Calculated properties

At the HSE level, the Sc–F complex (Sc_{Si}–F_{C}) in 4H-carborundum (4H polytype, charge -1, spin 1/2, on the hexagonal site of Si and the quasi-cubic site of C, about Cs symmetry, nucleus: Si with 4 C at 1.88 to 1.90 Å, 5.18 Å from the atom with the most spin, mean of 2 alike) shows a site spin magnetisation (Voronoi-cell integration) of 0.020 electrons, a s contribution to the site's PAW-sphere spin magnetisation of 0.003 electrons, a site-projected net spin of p character (PAW sphere) of 0.005 electrons and an atomic d spin population ρ_d (PAW sphere) of 0.004 electrons.
According to DD-PBE0 on HSE06 geometries, F on O's site next to Sc on Hf's site in HfO2 in Pca21 (charge -1, spin 1/2, on the O site with 3 Hf at a mean 2.10 Å, about C1 symmetry, nucleus: Hf with 7 O at 2.05 to 2.23 Å, 3.41 Å from the atom with the most spin) (remark: this charge is never the stable one; the electron may be partly the host's own) has a site spin magnetisation (Voronoi-cell integration) of 0.019 electrons.